First-principles data

1. La2Y3Ta2O12 [C2/m, no. 12]: HSE06 hybrid DFT energy of mixing from La5Ta2O12 and Y5Ta2O12 in the C2/m structure 25.96 meV/atom